Computed values

We ran LAK on r²SCAN geometries on an O atom (bonded to 4 In and 1 Ga; 2.63 Å from the defect) at interstitial H (charge -1; as H on metal; nearest metals Ga at 1.7 Å, In at 1.7 Å, Ga at 2.6 Å, In at 2.9 Å and In at 3.4 Å) in amorphous In-Ga-O with In:Ga = 3:1 (remark: such values missed their lab check; a learned potential made the glass; usually not the lowest form at this charge; includes a lasting rearrangement of the glass) and found that its electric quadrupole coupling constant C_Q of the O-17 nucleus is 1.82 MHz.

We ran DFT (LDA) on rutile TiO2 with 2 Ga for Ti and 1 O vacancy in 8 formula units (lowest arrangement found, (110) film clamped to the lattice of MoO2, space group P1, the ideal rutile cell's axes a ≤ b, single domain at 0 K and fixed strain) (remark: the same calculation in r2SCAN+rVV10 missed its lab check; for one orientation of the dopants; the cell is polar, so this may be a frozen ferroelectric's response; undoped rutile TiO2 comes out much too soft) and found that its static relative permittivity εr (lowest principal value) is 32.3, its median eigenvalue of the static permittivity tensor εs is 35.4 and its ε_static (largest eigenvalue) is 78.1.